Formula & Symmetry & System & Method & Remark & Result \\
\hline
In-Zn-O in the amorphous phase (In:Zn at. ratio 1:3) & - & Zn atom (with a share of the trapped electrons; neighbours O at 1.93, 1.95 and 2.08 Å; nearest metal Zn at 2.44 Å; 1.69 Å from the defect) at an O vacancy holding one H (charge -1; as H on metal; the missing O was bonded to 4 Zn; nearest metals Zn at 1.3 Å, Zn at 1.7 Å, Zn at 1.7 Å, Zn at 2.8 Å and In at 3.3 Å) & r2SCAN & such values missed their lab check; a learned potential made the glass; it may ionize in a larger cell; metals trap two of the electrons, and in HSE06 such forms are almost never as stable as charge +1; includes a lasting rearrangement of the glass; the sign means little, as η is near 1 & quadrupole coupling C_Q of ⁶⁷Zn 24.5 MHz; field-gradient asymmetry η 0.97 \\
HfCp2Cl2 adsorbed on TiN(111), with a full layer of NH in the places of the next N & - & coverage 1.08 per nm², intact & vdW-DF2 & not checked against measurements; an idealized termination & adsorption energy (negative if bound) -0.71 eV \\
amorphous SiO2 with 4.1 OH per nm² & - & C atom (bonded to 3 H and Al; one of 2 alike) of intact adsorbed AlMe2(OiPr), coverage 0.69 per nm² & r2SCAN ΔSCF on r2SCAN+rVV10 geometries & its lab check passed, but had no case like this; one small patch, and a learned potential made the glass; the surface is metastable, as it has a lower form; at best metastable, as a reacted form is lower & core-level C 1s binding energy (from the vacuum level of the adsorbate-free surface, calibrated to one measured line) 288.90 eV \\
Ru(cyclo[CCHCHCHCHCH])(chd) adsorbed on Ru(0001) precovered with 1.3 C6H6 per nm² & - & 1.59 nm² cell, chd: 1,3-cyclohexadiene & rev-vdW-DF2 & this method missed its lab check on clean surfaces & formation energy (against Ru(s), CH4(g) and H2(g)) 10.71 eV; change in adsorption energy from the clean surface (positive if weaker) 0.57 eV \\
gaseous ZnHMe & - & name: hydrido(methyl)zinc & r2SCAN-D4//ωB97X-D3(BJ) & not checked against measurements & vertical ionization energy 9.81 eV; adiabatic ionization energy 9.35 eV \\
(Sc, Nb) co-doped monoclinic ZrO2 (P21/c) with 12.5% Sc and 12.5% Nb on the cation sites & - & stress-free, one quasi-random Zr24Sc4Nb4O64 cell & r2SCAN+rVV10 & - & effective coordination number of Sc 6.4; mean bond length of Sc 2.143 Å; effective coordination number of Zr 6.7; mean bond length of Zr 2.137 Å; effective coordination number of Nb 6.4; mean bond length of Nb 2.040 Å \\
unsupported 8-cation-layer Hf0.5Zr0.5O2 (112) slab cleaved from the tetragonal P42/nmc phase & - & indexed on a 3.6 × 3.6 × 5.2 Å cell, Hf and Zr in alternate planes, 2×1 cell, bare & PBEsol on r2SCAN+rVV10 geometries & not checked against measurements; it may have no barrier to the lower form; only metastable & surface energy (mean of both faces) 1.62 J/m2; energy relative to the bulk monoclinic (P21/c) phase 571.0 meV per cation; magnitude of the difference between its faces' vacuum levels 0.00 eV \\
CH3NCH(a) → CH2NCH(a) + H(a) on the Si-terminated (10-12) face of TaSi2 & - & - & rev-vdW-DF2 & - & C-H distance in the transition state (breaking bond) 1.60 Å; magnitude of the transition state's imaginary frequency (rigid slab) 946 cm-1; net Bader charge on the adsorbate in the transition state -1.81 e; zero-point correction to the forward barrier -0.18 eV \\
YCo2Si2 & I4/mmm & (001) top surface, current in that plane and perpendicular to [100], single crystal with fully diffuse surfaces & r2SCAN + a Boltzmann size-effect model & not checked against measurements; its bulk resistivity comes from a calculation that missed its lab check & square-wire resistivity at 295 K (5 nm wide) 54.3 μΩ cm; square-wire resistivity at 295 K (10 nm wide) 35.9 μΩ cm; square-wire resistivity at 295 K (20 nm wide) 26.0 μΩ cm \\
adsorbate-free Cu(111) surface & - & ordered monolayer of the phosphonic acid C2H7O3P (R-PO(OH)2 → RPO3H* + ½ H2, R = ethyl), 5.21 molecules per nm², 2 per cell & rev-vdW-DF2 & this kind of calculation missed its lab check & monolayer thickness (from the uncoated surface's top atom to the molecules', not counting H) 5.4 Å \\
indium monophosphide & F-43m & P vacancy at the (111) intrinsic stacking fault, charge +1, relative to its site in the bulk on the polar fault's lower-energy side & r2SCAN (VASP) & not checked against measurements; the reference site may not be converged; a lower structure may be missing; uncertain by about 0.005 eV from the potential step across the fault & site energy (0.4 Å from the fault's middle towards the anion face, in hexagonal stacking) -0.070 eV; site energy (3.0 Å from the fault's middle towards the cation face, in hexagonal stacking) -0.036 eV; site energy (3.9 Å from the fault's middle towards the anion face, in cubic stacking) -0.037 eV; site energy (10.7 Å from the fault's middle towards the anion face, in cubic stacking) -0.026 eV \\
gaseous ZnCl(NSi2H6) & - & name: chloro(disilylamido)zinc & binary-encounter-Bethe (BEB) theory on Hartree-Fock orbitals with an ωB97M-V threshold & not checked against measurements & electron-impact ionization rate coefficient (Maxwellian electrons, kT = 2 eV) 2.9e-16 m³/s; electron-impact ionization rate coefficient (Maxwellian electrons, kT = 3 eV) 2.7e-15 m³/s; electron-impact ionization rate coefficient (Maxwellian electrons, kT = 5 eV) 1.9e-14 m³/s; electron-impact ionization rate coefficient (Maxwellian electrons, kT = 10 eV) 1e-13 m³/s \\
bare Co(0001) & - & F atom (in F4S; bonded to S; F-S 1.62 Å) of reacted SF6 (split into F4S (on Co) and 2 × F (on Co)), coverage 1.19 per nm² & r2SCAN+rVV10 & other products may be lower & height above the adsorbate-free surface's top heavy atom 3.9 Å \\
gaseous BCl2(OH) & - & name: dichloro(hydroxy)borane & binary-encounter-Bethe (BEB) theory on Hartree-Fock orbitals with an ωB97M-V threshold & not checked against measurements & total electron-impact ionization cross section at 100 eV 8.83 Å²; total electron-impact ionization cross section at 200 eV 7.09 Å²; total electron-impact ionization cross section at 500 eV 4.19 Å²; total electron-impact ionization cross section at 1000 eV 2.55 Å² \\
monoclinic HfO2 & P21/c & Sc on Hf's site, charge -1 & HSE06 & - & distance from Sc to O (the 5th nearest O) 2.21 Å; stretching force constant between Sc and O (the 5th nearest O) 1.0 eV/Å²; distance from Sc to O (the 6th nearest O) 2.26 Å; stretching force constant between Sc and O (the 6th nearest O) -0.7 eV/Å²; distance from Sc to O (the 7th nearest O) 2.31 Å; stretching force constant between Sc and O (the 7th nearest O) -0.7 eV/Å² \\
CHCHCCHC adsorbed on Si-terminated C49-TiSi2(021) (axes a < c < b) & - & - & rev-vdW-DF2 & this method missed its lab check & formation energy (against CH4(g) and H2(g)) 5.27 eV \\